Calculated properties

Q: What does PET-OMAD-S (machine-learned potential) give for a neutral N vacancy in Sc4SnN2S (space group P-6m2) (32-atom cell, from the pure elements)?
A: The ΔEf is 4.9 eV.